First-principles data

[r2SCAN ΔSCF on r2SCAN+rVV10 geometries] hydroxylated (-111) face of monoclinic-phase ZrO2 bearing 4.5 bridging OH groups per square nanometer, surface Zr atom (bonded to 6 O, and to N of the adsorbate; 1.2 Å below the adsorbate-free surface's top heavy atom) beside the adsorbed product of the step O-Zr(C5H5)(NMe2)2* → O-Zr(C5H5)(NMeCH2)* + HNMe2 (earlier: ZrCp(NMe2)3 binds at O-H and loses NMe2 as HNMe2), 0.75 nm⁻² coverage (remark: its lab check passed, but had no case like this; the product may have lower forms; less sure, as electrons probably drifted into a level that the hole pulls down; less sure for a transition metal in a compound): Zr 3d5/2 BE shift from the substrate signal = 0.02 eV, ΔBE_final(Zr 3d5/2) vs. substrate peak = -0.08 eV